Simulation summary

compound & symmetry & case & theory & remark & result \\
\hline
Ru & P6$_{3}$/mmc & substitutional Ge solute on the Ru site at the core of a basal-slip ⟨a⟩ edge dislocation, dislocation with 1/3⟨11-20⟩ Burgers vector on the (0001) slip plane, line parallel to ⟨1-100⟩, supercell length 9.3 Å per defect along the line & DFT-PBEsol & - & distance between Ge and its closest neighboring atom at the core 2.44 Å; Löwdin atomic charge of Ge at the dislocation core -0.40 e; lowest-energy site to core center distance 1.9 Å; excess Voronoi volume of its most stable site in the clean dislocation core 8.9 % \\
added Ge atom in organosilicate glass (SiCOH), methyl-to-silicon ratio 2:3 & - & for q = +1, averaged over cells with only the lowest-energy site of each counted & DFT-r2SCAN & this method missed its lab check; the glass is a bond-switching model & distance from Ge to its nearest neighbor 2.15 Å \\
Al & Fm-3m & Ge on Al's site at the 1/2⟨110⟩ edge dislocation, Burgers vector 1/2⟨110⟩, line along ⟨112⟩, glide plane (111), one defect per 9.8 Å of line & DFT-PBEsol & - & distance between Ge and its closest neighboring atom at the core 2.75 Å; Löwdin atomic charge of Ge at the dislocation core -0.08 e; lowest-energy site to core center distance 2.7 Å; excess Voronoi volume of its most stable site in the clean dislocation core 7.9 % \\
NiAl & Pm-3m & Ge_Ni at the (110) APB, 1/2[1-11] shift, after a sideways translation away from the ideal geometry & DFT-r2SCAN & - & d$_{NN}$(Ge), site closest to fault plane 2.444 Å; QTAIM charge of Ge at a site remote from the fault -1.64 e; Ge nearest-neighbour distance far from the fault plane 2.585 Å; ΔV$_{rel}$ at a site remote from the fault plane 7.4 Å³ \\
Ge_i in amorphous Al$_{2}$O$_{3}$ & - & for q = +1, averaged over cells with only the lowest-energy site of each counted & DFT-r2SCAN & this method missed its lab check; a learned potential made the glass & distance from Ge to its nearest neighbor 1.95 Å \\
Mo & Im-3m & Ge on Mo's site at the 1/2⟨111⟩ 71° mixed dislocation, Burgers vector 1/2⟨111⟩, line along ⟨111⟩, glide plane (110), one defect per 8.1 Å of line & DFT-PBEsol & - & distance between Ge and its closest neighboring atom at the core 2.47 Å; Löwdin atomic charge of Ge at the dislocation core -0.47 e; lowest-energy site to core center distance 1.3 Å; excess Voronoi volume of its most stable site in the clean dislocation core -3.4 % \\